First-principles data

YNbO4 (P2/c) / r2SCAN meta-GGA / mean distance from the Y site to its 8 nearest neighbours: 2.362 Å
lanthanum yttrium tantalum oxide LaYTa2O8 (C2) / HSE06 hybrid DFT / mean distance from the Y site to its 8 nearest neighbours: 2.396 Å